Calculated properties

* trigonal Zr<sub>2</sub>NbCN<sub>2</sub> [P-3m1]: PBEsol bulk modulus 278 GPa